DFT results

We ran TM on Cd substituting for Mg in SrMgIn2Al (I-4m2) (1 in 5) and found that its density of states within about 0.4 eV of the Fermi level is 0.281 states/eV per atom.

When Ba2CaRuO6 (I4/m) is calculated with AM05 (remark: not the ground state), the density of states within about 0.4 eV of the Fermi level is 0.445 states/eV per atom, the spin polarisation near the Fermi level is 48.55 % and the largest spin moment on one atom is 1.102 μB.